{"formula": "monoclinic ZnC4H2O4", "sg": "C2/c", "case": "point defect P_C (next to 1 H), 1/16 substitution", "xc": "r2SCAN", "remark": "doubtful: it includes the strain energy of another functional's geometry", "substitution energy E_sub [eV]": 1.13}
{"formula": "Zr4PtAg", "sg": "P4/mmm", "case": "Ni substituting for Pt, 1 in 4", "xc": "PET-OMat-S (machine-learned potential)", "substitution energy E_sub [eV]": 1.32}
{"formula": "AgGaTe2", "sg": "R3m", "case": "S substituting for Te (next to 1 Ag and 3 Ga), 1 in 14", "xc": "LDA", "substitution energy E_sub [eV]": -0.19}
{"formula": "ZnBa2O3", "sg": "C2/c, #15", "case": "boron substituting for zinc, site fraction 1/4", "xc": "r2SCAN+rVV10", "remark": "doubtful: it includes the strain energy of another functional's geometry", "substitution energy E_sub [eV]": 0.03}
{"formula": "triclinic Zr4N3", "sg": "P-1", "case": "point defect C_N (site 1 of 2), 1/12 substitution", "xc": "r2SCAN", "substitution energy E_sub [eV]": 1.58}
{"formula": "LaPtPdIn", "sg": "R3m", "case": "Cd substituting for In, 1 in 8", "xc": "SOGGA", "remark": "doubtful: it includes the strain energy of another functional's geometry", "substitution energy E_sub [eV]": 0.47}
{"formula": "tetragonal SnAg2LaGe", "sg": "I4mm", "case": "point defect Si_Ge, 1/5 substitution", "xc": "r2SCAN", "substitution energy E_sub [eV]": 0.10}
{"formula": "CaGe2O5", "sg": "Pbam", "case": "Cd substituting for Ca, 1 in 4", "xc": "LDA", "remark": "doubtful: it includes the strain energy of another functional's geometry", "substitution energy E_sub [eV]": 4.99}